Computed values

r2SCAN+rVV10 predicts that one Al atom on unsupported monolayer 1H-MoS2 with a 21.8° tilt boundary of pentagon-heptagon pairs, S-S bonded (in its most strongly bound position) (remark: the spin state depends on the k-mesh) has a Hirshfeld moment on Al of 0.00 μ_B and a total magnetisation of 3 μ_B. r2SCAN+rVV10 gives single Al atom on freestanding monolayer 1H-WSe2 with an O_Se substitutional defect in the upper face (at the site where it settles coming from above) (remark: the spin state depends on the k-mesh) a Hirshfeld moment on Al of 0.00 μ_B and a total magnetisation of 1 μ_B. r2SCAN+rVV10 gives one Al atom on free-standing monolayer 1T-SnS2 with two S vacancies, one in each face and as close as they can be (at the transition state for passing through) (remark: the spin state depends on the k-mesh) a Hirshfeld moment on Al of 0.02 μ_B and a total magnetisation of 1 μ_B.